DFT results

When the orthorhombic AgAl<sub>2</sub>Cu(110) surface (Pmmm) (10.2 Å film) is calculated with PW91 (remark: doubtful: it includes the strain energy of another functional's geometry), the surface energy σ is 0.80 J/m².

We ran DFT (r2SCAN) on the (0001) surface of CoTiO3 (R-3) (9.3 Å film) and found that its net spin moment is 0.60 μ_B/atom.